LuNi2Si2 (I4/mmm) by MS2 → electronic DOS in a window of about ±0.2 eV centered on the Fermi energy 0.602 states/eV per atom
ErNiBi (F-43m), with the lattice vectors of ScNiBi by DFT-PBEsol (remark: doubtful) → electronic DOS in a window of about ±0.2 eV centered on the Fermi energy 1.549 states/eV per atom, spin polarization near E_F -83.73 %
Mn2Ir4HgGe (R-3m), under biaxial strain of -3% in the (0001) plane by DFT-PBEsol → electronic DOS in a window of about ±0.2 eV centered on the Fermi energy 0.578 states/eV per atom, spin polarization near E_F 78.30 %, maximum local spin moment 3.343 μB
WCoGe2Si2 (P4/mmm) by DFT-PBE → electronic DOS in a window of about ±0.2 eV centered on the Fermi energy 0.298 states/eV per atom